First-principles data

When O on N's site next to Si on B's site in h-BN (space group P63/mmc) (at the measured lattice, charge -1, spin 1/2, about C1 symmetry, nucleus: B with 3 N at 1.52 to 1.53 Å, 2.16 Å from the atom with the most spin) is calculated with HSE06 (remark: this charge is never the stable one; in a test radical the isotropic part was over 25% off the all-electron value), the isotropic ¹¹B hyperfine coupling a is 63.1 MHz and the axial ¹¹B hyperfine coupling b (A∥ = a + 2b) is 8.83 MHz.

When As on Ga's site next to B on Ga's site in zinc-blende GaAs (space group F-43m) (charge +1, spin 1/2, about Cs symmetry, nucleus: B with 4 As at 2.13 to 2.16 Å, part of the defect, 2.13 Å from the atom with the most spin) is calculated with PBEsol on HSE06 geometries, the isotropic ¹¹B hyperfine coupling a is 6.32 MHz, the axial ¹¹B hyperfine coupling b (A∥ = a + 2b) is 1.21 MHz, the quadrupole coupling eQVzz/h of ¹¹B is -0.12 MHz and the net spin on the atom (in its Voronoi cell) is 0.024 electrons.